orthorhombic H5PCl2 (Imm2, No. 44) by r²SCAN+D3(BJ) (remark: doubtful) → directional harmonic mean hole mass ⟨1/m_h*⟩⁻¹ 2.605 m_0
triclinic GaAlP2Te4Se4 (P1, No. 1), +1% uniaxial strain along [100] by TASK (remark: doubtful) → directional harmonic mean hole mass ⟨1/m_h*⟩⁻¹ 0.793 m_0
langasite-type Ca3Al3Si2NbO14 by DFT (LDA) (remark: doubtful) → directional harmonic mean hole mass ⟨1/m_h*⟩⁻¹ 2.975 m_0
Zr3PtS8 (P-3m1) by r²SCAN+D3(BJ) → directional harmonic mean hole mass ⟨1/m_h*⟩⁻¹ 1.216 m_0